Calculated properties

[HISS] β-Ga2O3, Li_Ga center, on the Ga site with 4 O neighbours at a mean 1.84 Å, net spin 2 μB at charge 0 and 1 μB at charge -1 (remark: such barriers missed their lab check, and real ones can be far lower): Eb (Marcus), electron capture, q = 0 = 0.70 eV
[rev-vdW-DF2] ligand-loss step Al(N(CH3)2)3Br(ad) → Al(N(CH3)2)2Br(ad) + N(CH3)2(ad) on the Al-terminated Al3Ta(110) slab (remark: this method missed its lab check; the barrier may be too low, as DFT didn't follow the whole path): ETS − EIS, with the adsorbed reactant as initial state = 0.28 eV
[RPBE//rev-vdW-DF2] O atom transfer from adsorbed MoO2Cl to the Si-terminated Mo3Si(110) surface, leaving MoOCl* (remark: this method puts whole depositions too far uphill): reaction energy for separately adsorbed reactants and products = 0.18 eV
[PBEsol ΔSCF on r2SCAN+rVV10 geometries] fluorinated monoclinic HfO2(-111), with 18.3 F per nm², O atom (bonded to C, and to Hf of the surface) of intact adsorbed acetylacetone (enol), coverage 0.76 per nm² (remark: its lab check passed, but had no case like this; the surface is metastable, as it has a lower form; a bond of the surface opens): oxygen 1s ionisation energy referred to the adsorbate-free surface's vacuum level after calibration against a single measured line = 539.60 eV, XPS chemical shift of O 1s from the substrate component = 1.77 eV
[r2SCAN+rVV10] wurtzite AlN alloyed with Y at 16.7% of the cation sites, (0001) film at +3% biaxial strain, one quasi-random Al40Y8N48 cell (remark: this method missed its lab check): electromechanical coupling factor kt² = 17.3 %
[r2SCAN+rVV10] H/Si(100)-(2×1) at one H per dimer atom, reaction Si-H* + Si3H8 → Si-SiH(SiH3)2* + H2, 1.18 nm² cell (remark: this method missed its lab check on barriers): activation energy from the adsorbed state = 2.36 eV, ETS − E(separated reactants) = 1.93 eV
[r2SCAN+rVV10] bare Ru(0001) surface, C atom (bonded to 2 O and C) of intact adsorbed EtCOOH, coverage 0.99 per nm²: shortest C-O bond distance = 1.24 Å, C-O bond length (max) = 1.31 Å, interatomic distance between bonded C atoms = 1.49 Å, height relative to the topmost heavy atom of the surface before adsorption = 3.1 Å
[LAK on r2SCAN geometries] reduced-density amorphous InGaZnO4 (ρ = 4.75 g cm⁻³), O atom (bonded to 1 In, 1 Ga and 2 Zn; 2.92 Å from the defect) at an O vacancy (charge +2; the missing O was bonded to 1 In and 2 Zn; nearest metals In at 2.3 Å, Zn at 2.5 Å, Zn at 2.8 Å, Ga at 3.2 Å and Ga at 3.4 Å) (remark: such values missed their lab check; a learned potential made the glass): ¹⁷O QCC (C_Q) = 1.07 MHz
[binary-encounter-Bethe (BEB) theory on Hartree-Fock orbitals with an ωB97M-V threshold] gaseous GeMe3(NEt2), name: (diethylamino)trimethylgermane (remark: not checked against measurements): k_ion (Maxwellian electrons, kBT = 2 eV) = 7.5e-16 m³/s, k_ion (Maxwellian electrons, kBT = 3 eV) = 5.1e-15 m³/s, k_ion (Maxwellian electrons, kBT = 5 eV) = 3.2e-14 m³/s, k_ion (Maxwellian electrons, kBT = 10 eV) = 1.7e-13 m³/s
[binary-encounter-Bethe (BEB) theory on Hartree-Fock orbitals with an ωB97M-V threshold] gaseous LaF2, name: lanthanum difluoride (remark: not checked against measurements; Hartree-Fock's electronic state may differ from DFT's): total electron ionization cross section at 8 eV = 1.22 Å², total electron ionization cross section at 10 eV = 2.02 Å², total electron ionization cross section at 12 eV = 2.58 Å², total electron ionization cross section at 15 eV = 3.08 Å², total electron ionization cross section at 20 eV = 4.10 Å², total electron ionization cross section at 30 eV = 5.47 Å²
[PBE0-D3(BJ)//ωB97X-D3(BJ)] the gas-phase dissociative ionization e⁻ + SiH(OMe)3 → Si(OMe)3⁺ + H + 2 e⁻ (remark: not checked against measurements): thermochemical onset at 0 K = 10.08 eV
[r2SCAN] single-layer CuInP2S6 with the CuInP2S6 structure, at +4% biaxial strain, relaxed from a polar start, dipole pointing up (remark: the same calculation in r2SCAN+rVV10 missed its lab check): height of the mobile cation above the layer's middle = 1.379 Å